First-principles data

compound & space group & system & functional & remark & result \\
\hline
Mg₂YSbO₆ & #146 & keeping the Mg₂YBiO₆ lattice & HSE06 & - & calculated smallest direct gap 5.264 eV \\
Al2Si4Se11 & P-1 & - & HSE06+D3 & - & density 3.595 g/cm³; mean distance to the nearest neighbour 2.267 Å; lattice constant a 6.449 Å; lattice constant b 6.517 Å; lattice constant c 12.94 Å \\
NbCo₃Al₂ & #123 & - & MACE-MPA-0 (machine-learned potential) & - & energy of formation -0.43 eV per atom \\
MgZrZn & #129 & - & PBEsol & - & density of states within about 0.2 eV of the Fermi level 0.565 states/eV per atom \\
As2SO2 & P1 & P1 order with 67% unlike pairs & HSE06+D3 & - & volume 21.0 Å³ per atom \\
InGaAl₅As₇ & #160 & - & r2SCAN & - & mean electron mass 0.12 electron masses \\
Sr₂Pt & #166 & - & SevenNet-l3i5 (machine-learned potential) & - & energy of formation -0.62 eV per atom \\
Ru₃Cu & #25 & - & r2SCAN & - & density of states within about 0.2 eV of the Fermi level 1.170 states/eV per atom; mean Fermi velocity 2.965 10⁵ m/s \\
CdSbO2F & P21/m & -2% uniaxial strain along [010] & HSE06+D3 & - & volume 15.7 Å³ per atom \\
Ti₄NbMoNi₂ & #123 & - & PBEsol & - & energy of formation -0.23 eV per atom \\
Li₂SnGeO₄ & #8 & - & SCAN+rVV10 & doubtful: it includes the strain energy of another functional's geometry & energy of formation -1.95 eV per atom \\
Ta₅W₃ & #229 & - & rev-vdW-DF2 & - & lowest optical phonon at the zone centre (negative if imaginary) 122.4 cm⁻¹ \\
Zr2Ti2CrN5 & Cm & spins parallel & r2SCAN-L & - & net moment 0.23 μB per atom \\
MoPt₄Ni₃ & #139 & pressurized to 3 GPa & GAM & - & density of states within about 0.2 eV of the Fermi level 1.341 states/eV per atom \\
PdCr₂Te₄ & #12 & - & r2SCAN & not the ground state & energy of formation -0.40 eV per atom \\
Sr₃ScPt₄ & #123 & - & SevenNet-0 (machine-learned potential) & - & elastic constant C44 13.23 GPa; Poisson's ratio (Hill average) 0.374; longitudinal speed of sound in a polycrystal 2.868 km/s; transverse speed of sound in a polycrystal 1.288 km/s; elastic Debye temperature 151.1 K \\